Calculated properties

Crystal & Space group & Method & Bulk resistivity times mean free path along the axis where the product is largest [×10⁻¹⁶ Ω m²] \\
\hline
Ba2Mg5Ag3 & Ibam & r²SCAN & 27.6 \\